Calculated properties

* low-density amorphous InGaZnO4 (5.24 g/cm³), O atom (bonded to 1 In, 1 Ga and 1 Zn; 3.09 Å from the defect) at an O vacancy holding one H (charge +1; as H on metal; the missing O was bonded to 2 In, 1 Ga and 1 Zn; nearest metals Ga at 1.8 Å, Zn at 2.0 Å, In at 2.5 Å, In at 3.1 Å and In at 3.7 Å): r2SCAN (remark: such values missed their lab check; a learned potential made the glass) ¹⁷O quadrupole coupling constant (C_Q) 5.25 MHz, asymmetry ηQ of the quadrupole coupling tensor 0.52